First-principles data

1. Ga5InN6 (Cm): PBE0@PBE theoretical energy gap 3.10 eV